Simulation summary

interstitial-type H defect near the boundary of non-crystalline Y$_{2}$O$_{3}$ on non-crystalline SiO$_{2}$, on the a-Y$_{2}$O$_{3}$ side, 3.8 Å from interface 1, bonds: 1 O at charge +2, 3 Y at charge -1; HSE06 (remark: one site in one model; the H stays a proton, with its electrons on the stack's own atoms); total spin magnetization in charge state 0 1 μ_B; shortest bond length of the H atom, to O, charge state 0 1.009 angstrom; atomic charge of H in the intrinsic atomic orbital basis, charge state 0 0.34 e; largest Hirshfeld atomic magnetic moment, on Y, in charge state 0 0.23 μ_B
Ga_Hf defect near the interface between amorphous HfO$_{2}$ and the amorphous InGa$_{3}$Zn$_{2}$O$_{8}$ beneath it, d = 1.5 Å from interface 2 into a-HfO$_{2}$, local coordination 6 × O; HSE06 (remark: one site in one model); total spin magnetization in charge state +1 0.00 μ_B; shortest bond length of the Ga atom, to O, charge state +1 1.913 angstrom; atomic charge of Ga in the intrinsic atomic orbital basis, charge state +1 1.04 e
ordinary As-As bond with an additional oxygen atom close to the interface between an Al$_{2}$O$_{3}$ overlayer and As-terminated In$_{0.5}$Ga$_{0.5}$As(001), 1.2 Å beneath the top (001) surface of In$_{0.5}$Ga$_{0.5}$As, As-terminated, in contact with Al$_{2}$O$_{3}$, interface 1; HSE06 (remark: one site in one model); total spin magnetization in charge state +2 0.00 μ_B; shortest bond length of the O atom, to As, charge state +2 1.738 angstrom; atomic charge of O in the intrinsic atomic orbital basis, charge state +2 -0.85 e
silicon vacancy close to the Si(001)/Si$_{2}$N$_{2}$O interface, 0.9 Å into the Si from interface 2, at a site bonded to 1 N + 1 O + 2 Si; HSE06 (remark: one site in one model; its rebonding leaves an atom further out short of a bond); total spin magnetization in charge state +2 0.00 μ_B; minimum O-Si distance across the vacancy (q = +2) 1.67 angstrom
O interstitial near where Al$_{2}$O$_{3}$ meets the (0001) face of GaN, 5.9 Å into the GaN from interface 1, the Ga face, (0001), of GaN against Al2O3, bonded to 4 Ga at charge +2, bonded to 3 Ga + 1 N at charge 0; HSE06 (remark: one site in one model; the defect moves or rebonds away from this site); total spin magnetization in charge state +2 2 μ_B; shortest bond length of the O atom, to Ga, charge state +2 1.964 angstrom; atomic charge of O in the intrinsic atomic orbital basis, charge state +2 -0.70 e; largest Hirshfeld atomic magnetic moment, on N, in charge state +2 0.74 μ_B
Sn_Ga defect near the interface between amorphous Al$_{2}$O$_{3}$ and the amorphous InGa$_{3}$Zn$_{2}$O$_{8}$ beneath it, d = 4.3 Å from interface 1 into a-InGa$_{3}$Zn$_{2}$O$_{8}$, local coordination 4 × O; HSE06 (remark: one site in one model); total spin magnetization in charge state +1 0.00 μ_B; shortest bond length of the Sn atom, to O, charge state +1 2.011 angstrom; atomic charge of Sn in the intrinsic atomic orbital basis, charge state +1 1.74 e
interstitial H near the HfO$_{2}$/Ga-terminated GaAs(001) interface, 0.1 Å into the amorphous HfO2 from interface 2, the lower cation-terminated (001) face of GaAs against HfO2, bonded to 1 O at charge +1, bonded to 1 Ga + 1 Hf at charge -1; HSE06 (remark: one site in one model; the H stays a proton, with its electrons on the stack's own atoms); total spin magnetization in charge state 0 1 μ_B; shortest bond length of the H atom, to O, charge state 0 0.960 angstrom; atomic charge of H in the intrinsic atomic orbital basis, charge state 0 0.38 e; largest Hirshfeld atomic magnetic moment, on Ga, in charge state 0 0.37 μ_B
As on Ga's site near the interface of pseudomorphic In0.5Ga0.5As on InP(001), 8.1 Å into the In0.5Ga0.5As from interface 1, at a site bonded to 4 As; HSE06 (remark: one site in one model); total spin magnetization in charge state +1 1 μ_B; shortest bond length of the As atom, to As, charge state +1 2.545 angstrom; atomic charge of As in the intrinsic atomic orbital basis, charge state +1 0.25 e; largest Hirshfeld atomic magnetic moment, on As, in charge state +1 0.16 μ_B
N_O defect near the polar-face SiO$_{2}$/4H-SiC interface, 0.9 Å into a-SiO$_{2}$ from interface 1 (a-SiO$_{2}$ on Si-face (0001) 4H-SiC), 2 Si neighbors; HSE06 (remark: one site in one model); total spin magnetization in charge state -1 0.00 μ_B; shortest bond length of the N atom, to Si, charge state -1 1.599 angstrom; atomic charge of N in the intrinsic atomic orbital basis, charge state -1 -1.21 e
H interstitial close to the Ge(110)/GeO$_{2}$ interface, on the a-GeO$_{2}$ side, 4.8 Å from interface 2, bonds to O: 1 at charge +1, 1 at charge -1; HSE06 (remark: one site in one model; the H stays a proton, with its electrons on the stack's own atoms; its depth differs with its charge); total spin magnetization in charge state -1 0.00 μ_B; shortest bond length of the H atom, to O, charge state -1 0.981 angstrom; atomic charge of H in the intrinsic atomic orbital basis, charge state -1 0.32 e
an N dangling bond (backed by three Ga) with added F near the interface of SiO2 on the polar faces of GaN, 1.1 Å into the GaN from interface 2, the N face, (000-1), of GaN against SiO2; HSE06 (remark: one site in one model; the passivant doesn't stay bonded at the defect; the defect moves or rebonds away from this site); total spin magnetization in charge state -1 1 μ_B; shortest bond length of the F atom, to Si, charge state -1 1.778 angstrom; atomic charge of F in the intrinsic atomic orbital basis, charge state -1 -0.53 e; largest Hirshfeld atomic magnetic moment, on N, in charge state -1 0.75 μ_B
interstitially incorporated W in amorphous Si$_{2}$N$_{2}$O, charge q = 0, average of all cells; r²SCAN (remark: a learned potential made the glass; the guest binds to a flaw of the glass in some cells); net spin moment at the start of migration 2 μ_B; distance between W and the closest neighboring atom in the initial configuration for migration 1.97 angstrom; network deformation energy of the glass in the initial configuration of the diffusion hop 7.23 eV
one C atom on free-standing graphene with a divacancy rebuilt as three pentagons and three heptagons, in the landing configuration; RPBE-D3(0) on r2SCAN+rVV10 geometries (remark: bonds of the sheet break open; the spin state depends on the k-mesh); total magnetic moment μ$_{tot}$ (spin contribution) 0.88 μ_B
interstitial H near the Al$_{2}$O$_{3}$/In-terminated InP(001) interface, 1.7 Å into the InP from interface 2, the lower cation-terminated (001) face of InP against Al2O3, bonded to 1 P at charge +1, bonded to 1 P at charge -1; HSE06 (remark: one site in one model); total spin magnetization in charge state +1 0.00 μ_B; shortest bond length of the H atom, to P, charge state +1 1.408 angstrom; atomic charge of H in the intrinsic atomic orbital basis, charge state +1 0.00 e
Zn_Hf defect near the interface between amorphous HfO$_{2}$ and the amorphous InGaZn$_{4}$O$_{7}$ beneath it, d = 1.7 Å from interface 1 into a-HfO$_{2}$, local coordination 7 × O; HSE06 (remark: one site in one model); total spin magnetization in charge state -1 1 μ_B; shortest bond length of the Zn atom, to O, charge state -1 1.876 angstrom; atomic charge of Zn in the intrinsic atomic orbital basis, charge state -1 1.49 e; largest Hirshfeld atomic magnetic moment, on O, in charge state -1 0.47 μ_B
near-interface Si DB (three Si back bonds) with extra Cl in Al$_{2}$O$_{3}$/Si(001), at a depth of 0.6 Å in Si, measured from interface 2 between its lower (001) face and Al$_{2}$O$_{3}$; HSE06 (remark: one site in one model); total spin magnetization in charge state 0 0.00 μ_B; shortest bond length of the Cl atom, to Si, charge state 0 2.087 angstrom; atomic charge of Cl in the intrinsic atomic orbital basis, charge state 0 -0.23 e
N_O defect near the interface between amorphous Al$_{2}$O$_{3}$ and the amorphous InGaZnO$_{4}$ beneath it, mixed Al/Ga/In coordination (1/1/1), 0.6 Å inside a-InGaZnO$_{4}$ from interface 2; HSE06 (remark: one site in one model; its depth differs with its charge); total spin magnetization in charge state +4 1 μ_B; shortest bond length of the N atom, to O, charge state +4 1.301 angstrom; atomic charge of N in the intrinsic atomic orbital basis, charge state +4 0.11 e; largest Hirshfeld atomic magnetic moment, on N, in charge state +4 0.56 μ_B
In on Si's site near the interface of amorphous SiO2 on amorphous InGaZnO4 (model 2), 0.3 Å into the amorphous SiO2 from interface 1, at a site bonded to 4 O; HSE06 (remark: one site in one model); total spin magnetization in charge state +1 0.00 μ_B; shortest bond length of the In atom, to O, charge state +1 2.002 angstrom; atomic charge of In in the intrinsic atomic orbital basis, charge state +1 1.31 e
near-interface V_O, amorphous HfO$_{2}$ on 1L MoS$_{2}$, d = 4.3 Å from interface 2 into a-HfO$_{2}$, local coordination 4 × Hf; HSE06+D3(BJ) (remark: one site in one model); total spin magnetization in charge state +1 1 μ_B; closest Hf–Hf distance across the vacancy at charge +1 3.08 angstrom; largest Hirshfeld atomic magnetic moment, on Hf, in charge state +1 0.27 μ_B
atomic helium (one atom) on freestanding 1L 1H-MoTe$_{2}$ with one vacancy in the top Te sublayer, TS geometry for crossing the membrane; rev-vdW-DF2 on r2SCAN+rVV10 geometries; total magnetic moment μ$_{tot}$ (spin contribution) 0.00 μ_B; largest absolute site moment pointing against the main moment, in its PAW sphere 0.53 μ_B; magnitude of the largest atomic moment in its PAW sphere 0.54 μ_B
V_Ga–H complex near the a-HfO$_{2}$/a-InGaZnO$_{4}$ interface, 1.0 Å into the a-InGaZnO$_{4}$ from interface 1; HSE06 (remark: one site in one model); total spin magnetization in charge state 0 0.00 μ_B; shortest bond length of the H atom, to O, charge state 0 0.976 angstrom; atomic charge of H in the intrinsic atomic orbital basis, charge state 0 0.38 e
interstitial-type O defect near the boundary of non-crystalline HfO$_{2}$ on non-crystalline In$_{3}$GaZn$_{2}$O$_{8}$, in a-In$_{3}$GaZn$_{2}$O$_{8}$ 0.5 Å from interface 2, nearest neighbours 1 Hf + 1 O + 2 Zn when q = 0, 2 Hf + 1 Zn when q = -2; HSE06 (remark: one site in one model; the defect moves or rebonds away from this site); total spin magnetization in charge state -1 1 μ_B; shortest bond length of the O atom, to Zn, charge state -1 1.983 angstrom; atomic charge of O in the intrinsic atomic orbital basis, charge state -1 -0.87 e; largest Hirshfeld atomic magnetic moment, on O, in charge state -1 0.61 μ_B
near-interface V_O, amorphous Al$_{2}$O$_{3}$ on 1L WSe$_{2}$, d = 4.8 Å from interface 1 into a-Al$_{2}$O$_{3}$, local coordination 3 × Al; HSE06+D3(BJ) (remark: one site in one model); total spin magnetization in charge state +1 1 μ_B; closest Al–Al distance across the vacancy at charge +1 3.06 angstrom; largest Hirshfeld atomic magnetic moment, on Al, in charge state +1 0.33 μ_B
a regular As-As bond with added 2 H near the interface of Al2O3 on As-terminated GaAs(001), 1.0 Å into the GaAs from interface 1, the upper As-terminated (001) face of GaAs against Al2O3; HSE06 (remark: one site in one model); total spin magnetization in charge state 0 0.00 μ_B